Computed values

cubic Ag2GdYb [Fm-3m, cubic] by r2SCAN => calculated band gap 0.00 eV
Ta5W [C2/m] by r2SCAN => σ_abs/V for a small spherical nanoparticle in water at λ = 400–700 nm 15 μm²/μm³, σ_abs/V for a small spherical nanoparticle in water at λ = 700–1350 nm 5.5 μm²/μm³
tetragonal CuIn2Zr [P4/mmm, tetragonal] by r2SCAN => average Zr Bader charge 1.27 e, average Cu Bader charge -0.50 e, average In Bader charge -0.38 e
orthorhombic Cu4Ho3Si4 [Immm, orthorhombic] by r2SCAN => σ_abs/V for a small spherical nanoparticle in water at λ = 400–700 nm 12 μm²/μm³, σ_abs/V for a small spherical nanoparticle in water at λ = 700–1350 nm 5.0 μm²/μm³
monoclinic C5H2N2O6U [C2/c, monoclinic] by r2SCAN+rVV10 => me* along b 6.6 m₀, electron effective mass along the c axis 11 m₀
trigonal Br6Li2Mn [P-31m, trigonal] by r2SCAN+U+rVV10 shifted to the HSE06 gap => index of refraction at 589 nm for light polarized perpendicular to the c-axis 2.39, refractive index n in the crystallographic c direction at λ = 589 nm 2.18
triclinic C6H8AgIN2 [P-1, triclinic] by r2SCAN+rVV10 => energy above the hull (EAH) 175 meV per atom, atomization energy per atom 4.49 eV per atom, mass density 2.76 g cm⁻³, DFT+SOC formation energy -0.089 eV per atom
monoclinic IrRh5 [C2/m, monoclinic] by r2SCAN => interband part of Im ε(ω) at a photon energy of 0.5 eV 125, interband part of Im ε(ω) at a photon energy of 0.75 eV 72, interband part of Im ε(ω) at a photon energy of 1 eV 58, interband part of Im ε(ω) at a photon energy of 1.25 eV 53, interband part of Im ε(ω) at a photon energy of 1.5 eV 50, interband part of Im ε(ω) at a photon energy of 2 eV 33